compound, symmetry, functional, fluorine adsorption energy E_ads using this trial's XC functional [eV]
(011̄2) MgHfO₃ surface, "R3̄, rhombohedral", r2SCAN, 0.01